At the HSE06 hybrid DFT level, a pair made of a substitutional Ga atom and a substitutional Au atom in diamond cubic silicon (Fd-3m) (minimum-energy configuration at every charge state) (remark: the spin is unsure) shows a relaxation volume (charge 0) of 7.5 Å³, a slope of the formation energy with tensile biaxial strain in the (001) plane (charge 0) of -58 meV/%, a slope of the formation energy with tensile strain under uniaxial stress along [110] (charge 0, minimum over orientations) of -59 meV/% and a slope of the formation energy with tensile strain under uniaxial stress along [110] (charge 0, maximum over orientations) of 6 meV/%.
According to ωB97M-V/C-PCM//B3LYP-D4, Si–Si bond scission by HF2⁻ in water for the silicon model cluster SiF3–SiH2SiH3 (extra explicit waters: 3, etchant: 1 M, mechanism: associative) (remark: this method missed its lab check) has a Gibbs energy barrier at 25 °C (largest rise from the reactants or any minimum reached first) of 58.8 kJ/mol and a log10 of the Eyring rate per bond in s⁻¹ (25 °C, 1 mol/L of etchant) of 2.5.